First-principles data

Task: estimate the MACE-MPA-0 (machine-learned potential) result for N2NbTi [C2/m, monoclinic] (-1% biaxial strain in the (001) plane).
Answer: energy relative to the unstrained structure 2.844 meV atom⁻¹ and mean in-plane stress σ∥ (positive = tensile) -4.524 GPa

Task: estimate the r²SCAN+D3(BJ) result for NbW2MoS8 [Pmm2] (+1% biaxial strain in the (010) plane).
Answer: N(E) within ~0.4 eV of EF 0.218 states/eV per atom, energy relative to the unstrained structure 2.932 meV atom⁻¹ and mean in-plane stress σ∥ (positive = tensile) 2.772 GPa